Simulation summary

- non-crystalline zirconium silicon hafnium oxide (Si/(Zr+Si+Hf) = 0.29, Hf/(Zr+Si+Hf) = 0.08): r2SCAN (remark: a learned potential made the glass) dielectric constant κ (static) 15.7
- non-crystalline AlLaHfO$_{x}$ (Al:La:Hf = 64:21:15): r2SCAN (remark: a learned potential made the glass) dielectric constant κ (static) 13.9
- non-crystalline ZnGaO$_{x}$ (Zn:Ga = 63:37): r2SCAN (remark: a learned potential made the glass) dielectric constant κ (static) 11.4
- non-crystalline Hf-Sr-O-N (cation ratio Hf:Sr = 88:12, N/(N+O) = 0.41): r2SCAN (remark: a learned potential made the glass) dielectric constant κ (static) 21.5